First-principles data

Crystal	Symmetry	Case	Method	Remark	Result
calcium pyrovanadate	C2/m	F_O center, site 4i at 0.39 0 0.71, in the growth that favours it most	r²SCAN with HSE06 band edges	further charges may be stable	formation energy in the +1 charge state with the Fermi level at the valence band maximum -2.21 eV; formation energy in the 0 charge state with the Fermi level at the valence band maximum 0.89 eV
silver zinc indium telluride AgZnInTe₃	Cm	V_Te center, site 2a at 0.49 0 0.25, in the growth that favours it most	r²SCAN+rVV10 with HSE06 band edges	further charges may be stable	formation energy in the +2 charge state with the Fermi level at the valence band maximum 1.91 eV; formation energy in the +1 charge state with the Fermi level at the valence band maximum 2.04 eV; formation energy in the 0 charge state with the Fermi level at the valence band maximum 1.96 eV